Computed values

| compound | space group | case | method | remark | result |
|---|---|---|---|---|---|
| MgNiP$_{2}$O$_{7}$ | C2, #5 | neutral V$_{\mathrm{O}}$ center (site 3 of 4), calculated in a cell of 33 atoms | DD-r2SCANH | doubtful | computed widest band gap in the vicinity of the Fermi level 5.850 eV |
| CoPSe | Pca21 | Si substituting for P, 1 in 8 | HSE | - | computed widest band gap in the vicinity of the Fermi level 1.443 eV; computed highest occupied to lowest unoccupied eigenvalue gap 0.000 eV |
| Y2CdGe2 | P4/mbm | Hg substituting for Cd, 1 in 6 | HSEsol | - | DOS within ~0.4 eV of E$_{F}$ 0.240 states/eV per atom |
| AgP$_{2}$VS$_{6}$ | - | 2D form | r2SCAN+D3(BJ)-ATM | not the ground state | E$_{vac}$ − E$_{VBM}$ 6.11 eV |
| Co$_{2}$Zn$_{2}$SnGe | Amm2, #38 | - | GGA-PBEsol | - | DOS within ~0.4 eV of E$_{F}$ 0.622 states/eV per atom |
| γ-titanium aluminide | - | - | v2-sregTM | - | DOS within ~0.4 eV of E$_{F}$ 0.867 states/eV per atom |
| HfW$_{4}$O$_{12}$ | I4/mmm, #139 | Mo$_{\mathrm{W}}$ center, on 1 of 16 sublattice sites | HSE | - | DOS within ~0.4 eV of E$_{F}$ 0.220 states/eV per atom |
| LaGe$_{2}$TaO$_{8}$ | I$\bar{4}$, #82 | In$_{\mathrm{Ge}}$ center (site 1 of 2), on 1 of 4 sublattice sites | TM | doubtful: it includes the strain energy of another functional's geometry | substitutional energy 1.66 eV |
| TaIr$_{7}$ | Fm$\bar{3}$m, #225 | neutral C$_{\mathrm{i}}$ center, 32-atom host supercell, Ta-rich regime | r2SCAN+SOC | doubtful: it includes the strain energy of another functional's geometry | formation energy 2.16 eV |
| CaNbPd$_{6}$ | P4/mmm, #123 | La$_{\mathrm{Ca}}$ center, on 1 of 4 sublattice sites | HSE | doubtful | substitutional energy -1.13 eV |
| VCo$_{3}$ | - | thin film exposing the (0001) face, approximately 14 Å thick, with Fe on the outermost Co sites | GGA-PBEsol | doubtful | magnetic moment per atom 0.41 μB per atom |
| Pt6NiZn2 | Fmmm | (001) surface, 11.7 Å film | GGA-PBEsol | - | vacuum work function 5.36 eV |
| Ga$_{8}$BiSe$_{7}$ | Aem2, #39 | two solute atoms far from each other | r2SCAN+D3(BJ) | doubtful | computed widest band gap in the vicinity of the Fermi level 0.900 eV |
| Y6Te3Se2 | C2/m | S substituting for Se, 1 in 6 | optPBE-vdW | doubtful: it includes the strain energy of another functional's geometry | substitutional energy -0.64 eV |
| Sr$_{2}$AuAg$_{3}$Al$_{4}$ | C222, #21 | Sn$_{\mathrm{Al}}$ center (site 2 of 3), on 1 of 12 sublattice sites | optB88-vdW | - | DOS within ~0.4 eV of E$_{F}$ 0.451 states/eV per atom |
| MgFeAlO$_{4}$ | Imma, #74 | neutral Fe$_{\mathrm{Mg}}$ center, 28-atom supercell, referenced to the pure elements | GGA-PBEsol | doubtful | formation energy 3.25 eV |
| CoSn$_{2}$ (cobalt distannide) | I4/mcm, #140 | Cu$_{\mathrm{Co}}$ center, on 1 of 8 sublattice sites | r²SCAN | - | cell parameter a 6.340 Å; lattice parameter c 5.459 Å; mean dopant–neighbour distance over the 10 closest atoms 2.766 Å; volumetric strain based on volume per atom 1.508 % |
| β-lead(II) oxide | - | Pd$_{\mathrm{Pb}}$ center, on 1 of 16 sublattice sites | GGA-PBEsol | doubtful: it includes the strain energy of another functional's geometry | substitutional energy 2.57 eV |
| Zr$_{4}$Ag$_{3}$Pd$_{5}$Sn$_{4}$ | P$\bar{4}$3m, #215 | - | rVV10 | doubtful: it includes the strain energy of another functional's geometry | formation energy per atom -0.44 eV atom⁻¹ |
| La$_{2}$PdNi$_{4}$Sb$_{3}$ | P$\bar{4}$m2, #115 | - | TASK | - | DOS within ~0.4 eV of E$_{F}$ 0.609 states/eV per atom |
| Fe$_{4}$CoPt$_{2}$Ni | P4mm, #99 | (1 1 0) surface, 5.7 Å thick film | HSE | - | computed band gap 0.00 eV |
| SrPb$_{2}$Ti$_{3}$O$_{9}$ | Pm, #6 | neutral V$_{\mathrm{O}}$ center (site 6 of 9), 30-atom supercell, referenced to the pure elements | HSE | doubtful: it includes the strain energy of another functional's geometry | formation energy 5.22 eV |
| YbRu$_{2}$Si$_{2}$ | - | thin film exposing the (100) face, approximately 8 Å thick, with Au on the outermost Ru sites | HSE | - | DOS within ~0.2 eV of E$_{F}$ 0.439 states/eV per atom |
| WGe$_{2}$ (tungsten digermanide) | I4/mmm, #139 | Na$_{\mathrm{W}}$ center, on 1 of 9 sublattice sites | r²SCAN | - | DOS within ~0.4 eV of E$_{F}$ 0.215 states/eV per atom |